Simulation summary

According to rev-vdW-DF2, the (11-20) surface of WSiC2 (R3m) (7.7 Å film) has a workfunction of 4.75 eV.
According to HSE06@PBE, Zr3Ge3N8 (C2) has a calculated max. energy gap near E<sub>F</sub> of 2.925 eV and a calculated HOMO-LUMO gap of 2.925 eV.
At the PBEsol level, Cd<sub>4</sub>RbAs<sub>3</sub> (11-20) (#166) (film thickness 8.9 Å) shows a surface energy γ of 0.41 J/m^2.
At the GFN1-xTB (tight binding) level, the neutral V<sub>Ge</sub> defect (site 5 of 9) in ordered Ge<sub>0.9</sub>Sn<sub>0.1</sub> (#160) (30-atom host supercell) shows a density of electronic states g(E) within roughly 0.4 eV on either side of the Fermi level of 0.301 states/eV per atom.
According to PBE+D3(BJ), an atomically thin sheet of BiSbS<sub>3</sub> (#62) (2 layers thick) has an energy of cleavage of 0.63 J/m^2.
At the PBE level, the Cd<sub>Sc</sub> defect (site 2 of 3) in AlSc<sub>5</sub>N<sub>6</sub> (#10) (1 out of 10) shows a calculated max. energy gap near E<sub>F</sub> of 0.606 eV and a calculated HOMO-LUMO gap of 0.000 eV.
According to PBE, the (11-20) surface of HfNbN2 (P-6m2) (6.1 Å film) has a workfunction of 3.95 eV.
At the PBEsol level, the (11-20) surface of HfTiN2 (P-6m2) (6.1 Å film) shows a workfunction of 3.82 eV.
At the PBE level, a thin film exposing the (11-20) face of Ga<sub>2</sub>Y (with a thickness of about 8 Å) shows a workfunction of 4.28 eV.
At the PBEsol level, the neutral V<sub>Sb</sub> defect (next to 3 Cd and 1 Sn) in SnCdSb<sub>2</sub> (#156) (36-atom cell, chemical potentials of the pure elements) shows an E<sub>f</sub> of 0.90 eV.
According to PBEsol, WMoPb<sub>2</sub>O<sub>8</sub> (#82) has a m<sub>e</sub>* of 1.09 m_e.
According to BLYP, WZrN<sub>2</sub>O<sub>2</sub> (#12) has a m<sub>e</sub>* of 0.63 m_e.
According to PBE, NbTaN (100) (#129) (film thickness 4.7 Å) has a workfunction of 3.77 eV.
According to vdW-DF-cx, a sheet of VSe2 (P-3m1) (2 layers) has a density of electronic states g(E) within roughly 0.2 eV on either side of the Fermi level of 0.774 states/eV per atom and a maximum atom-resolved spin moment of 0.000 μ_B.
Experiment gives bulk ZrI2 (β (WTe2 type), Pmn21) a band gap of 0.1 eV (approximate, electrical). At the LDA level, a sheet of ZrI2 (Pmn21) (1 layer) shows a calculated direct gap E<sub>g</sub>,dir of 0.555 eV.
According to PBE, the neutral Ta<sub>Ti</sub> defect in TiTaC<sub>2</sub> (#123) (32-atom host supercell) has a density of electronic states g(E) within roughly 0.4 eV on either side of the Fermi level of 0.304 states/eV per atom.
At the PET-OMAD-S (machine-learned potential) level, the (10-10) surface of Ta2NbC3 (P-3m1) (5.4 Å film) shows a surface energy γ of 3.65 J/m^2.
At the PBE0@PBE level, AlNaSSe (11-20) (#160) (film thickness 16.2 Å) shows a calculated direct gap E<sub>g</sub>,dir of 3.687 eV.
At the PBE level, ordered InP<sub>0.5</sub>Sb<sub>0.5</sub> (#156) shows a heat of formation of -0.13 eV atom⁻¹.
According to PET-OMat-S (machine-learned potential), MoTi<sub>3</sub>CN (#44) has a lowest Γ-point phonon frequency excluding acoustic modes (imaginary reported as negative) of 144.0 cm-1.
At the rev-vdW-DF2 level, NiMnTe<sub>2</sub> (#160) shows a mean atomic volume of 23.1 Å^3/atom.
According to PET-OMat-S+D3(BJ) (machine-learned potential), the Ga<sub>Si</sub> defect (site 2 of 3) in PbSiC<sub>2</sub> (#156) (1 out of 9) has a substitution energy of 0.88 eV.
According to r2SCAN, orthorhombic PdSi (010) (film thickness 6.9 Å) has a workfunction of 4.67 eV.
At the PBE+D3(BJ) level, Ga<sub>9</sub>In<sub>2</sub>AlSe<sub>3</sub>S<sub>9</sub> (#157) shows a mean atomic volume of 23.3 Å^3/atom.
At the PBEsol level, Ge<sub>4</sub>Si<sub>3</sub>C (11-20) (#156) (film thickness 9.4 Å) shows a density of electronic states g(E) within roughly 0.2 eV on either side of the Fermi level of 0.214 states/eV per atom.
According to PBEsol, Al substituting for Zn in Zr2PtZn (P4mm) (12.5% Al) has a lattice constant a of 3.339 Å, a unit-cell parameter c of 6.523 Å, a mean dopant–neighbour distance over the 9 closest atoms of 2.809 Å and a relative change in volume per atom of 0.370 %.
At the PBE0@PBE level, cubic SrF<sub>2</sub> (#225) shows a calculated energy gap of 9.93 eV.
At the SevenNet-l3i5 (machine-learned potential) level, PbSnGe<sub>2</sub>F<sub>8</sub> (#1) (remark: doubtful: it includes the strain energy of another functional's geometry) shows an energy of mixing ΔE<sub>mix</sub> (reference states: SnGeF<sub>4</sub> and PbGeF<sub>4</sub>, both in space group P21) of 3.105 meV/atom.
At the PBE level, CdSiO<sub>3</sub> (100) (#12) (film thickness 13.5 Å) shows an E<sub>vac</sub> − E<sub>VBM</sub> of 6.96 eV.
According to PBE+SOC, Sn<sub>2</sub>Li<sub>5</sub> (#166) has a density of electronic states g(E) within roughly 0.2 eV on either side of the Fermi level of 0.178 states/eV per atom.
At the HSE06 level, ordered GeTe<sub>0.5</sub>Se<sub>0.5</sub> (11-20) (#160) (film thickness 10.1 Å) shows an electron affinity χ of 4.09 eV.
At the PBEsol level, the neutral H<sub>i</sub> defect in CrSi (#198) (supercell size: 32 atoms, chemical potential limit: Si-rich) shows an E<sub>f</sub> of -0.01 eV.